First-principles data

Crystal  Method  Valence offset (film less substrate) [eV]  Conduction offset (film less substrate) [eV]
6H SiC(10$\bar{1}$0) with a hexagonal GaN(10$\bar{1}$0) overlayer, lattice match 3  r²SCAN+rVV10 with HSE06 band edges  -0.818  -0.533
monoclinic LaTaO$_{4}$(100) with a rhombohedral BaTiO$_{3}$(11$\bar{2}$0) overlayer  r²SCAN+rVV10 with HSE06 band edges  0.0684  -1.26
cubic MgSe$_{2}$(110) with a zinc-blende AgI(110) overlayer, lattice match 2  r²SCAN+rVV10 with HSE06 band edges  0.263  -0.126
monoclinic Zn$_{2}$V$_{2}$O$_{7}$(021) with a rhombohedral KLaO$_{2}$(10$\bar{1}$4) overlayer  r²SCAN+rVV10 with HSE06 band edges  2.25  3.93
cubic SiGe(110) with a cubic KCl(110) overlayer  r²SCAN+rVV10 with HSE06 band edges  -3.54  2.05
tetragonal BaTiO$_{3}$(110) with an orthorhombic BaB$_{2}$Se$_{6}$(001) overlayer  r²SCAN+rVV10 with HSE06 band edges  1.81  1.11
rhombohedral RbYS$_{2}$(0001) with a 4H-CdBr$_{2}$(0001) [4H polytype] overlayer  r²SCAN+rVV10 with HSE06 band edges  -3.49  -2.82
orthorhombic Bi$_{2}$MoO$_{6}$(100) with a hexagonal GaN(11$\bar{2}$0) overlayer  r²SCAN+rVV10 with HSE06 band edges  0.583  0.738